Calculated properties

CaAgGe2 [#11], (0 1 0) surface, 6.4 Å thin film; vdW-DF2; work function 3.97 eV
Fe3Ga2 [#166], (10-11) surface, 13.5 Å thin film; HSE12 (remark: doubtful); work function 4.19 eV
Zr2NiCu [#11], (0 0 1) surface, 11.9 Å thin film; DFT (LDA); work function 3.37 eV
CaCu2As2 [#164], (11-20) surface, 8.0 Å thin film; DFT-HSE06; work function 4.36 eV